Computed values

When the (100) face of tetragonal CrB (I4₁/amd, no. 141) (slab thickness = 4.3 Å) is calculated with DFT-r2SCAN (remark: doubtful), the electron work function is 4.48 eV. When CrB (Cmcm) is measured, the work function is 3.03 eV (298 K).
We ran DFT-r2SCAN on a sheet of ScSeCl (Pmmn) (2 layers) and found that its harmonic mean of the directional hole effective masses is 0.368 m_e.